DFT results

We ran PBE on MoWO4 [Pc] (remark: doubtful: it includes the strain energy of another functional's geometry) and found that its enthalpy of formation is -1.95 eV per atom.